Calculated properties

SCAN predicts that the (010) surface of indium gallium arsenide InGa2As3 (Imm2) (6.2 Å film) (remark: doubtful: it includes the strain energy of another functional's geometry) has an E_surf of 0.70 J m⁻².

PBEsol+D3(BJ) predicts that the (100) surface of Ga3Al2P2As3 (Imm2) (8.0 Å film) (remark: doubtful: it includes the strain energy of another functional's geometry) has an E_surf of 1.05 J m⁻².

r²SCAN+rVV10+SOC predicts that a 2D form of MoSTe (Cm) (3 layers) (remark: doubtful) has a valence band maximum below the vacuum level of 5.55 eV.

GGA-PBE predicts that a neutral Li-on-Mg antisite in LiCaMg2 intermetallic (P4/mmm) (32-atom cell, from the pure elements) has a formation enthalpy of 0.12 eV.

rVV10 predicts that a 2D form of tin copper oxide SnCuO2 (Cm) (2 layers) has an average nearest-neighbor distance ⟨d_NN⟩ of 1.977 Å, a vertical height h between the lowest and highest atoms of 16.12 Å and a mean interlayer distance of 9.675 Å.

PBE+D3(BJ) predicts that a sheet of YMoSe3 (P3m1) (1 layer) has an enthalpy of formation of -0.70 eV/atom.

DFT-LDA gives Au substituting for Pb in a sheet of PbFI (under +1.5% of biaxial strain in its plane, 1 in 8) a substitutional energy of 3.54 eV.

GFN1-xTB (tight binding) gives the gallium aluminum arsenide Ga2AlAs3 (Cm) an average volume per atom of 23.2 Å³/atom.

GGA-PBEsol predicts that Bi on the Te site (site 5 of 6) in a sheet of InSb3Te6 (1 in 12) has a substitutional energy of 0.63 eV.

GGA-PBE predicts that a neutral P-on-In antisite (next to 4 As) in In3PAs2 (P3m1) (24-atom cell, from the pure elements) (remark: doubtful) has a formation enthalpy of 1.87 eV.

LAK gives a neutral In vacancy in ScInAl2O6 (R3) (40-atom cell) a cell spin magnetic moment of 3 Bohr magnetons and a largest on-site spin moment of 0.536 Bohr magnetons.

r²SCAN predicts that the (110) surface of Al2MnCu intermetallic (P4/mmm) (5.9 Å film) has a density of states within about 0.2 eV of the Fermi energy of 0.475 states/eV per atom, a spin polarization near the Fermi level of -52.03 % and a largest on-site spin moment of 3.409 Bohr magnetons.